Simulation summary

We ran r²SCAN+rVV10 on 2H-WTe$_{2}$ and found that its calculated minimum direct band gap is 1.08 eV.